NbMo3S3Se5 in Pm by PBE+D3(BJ) → E_f -0.83 eV/atom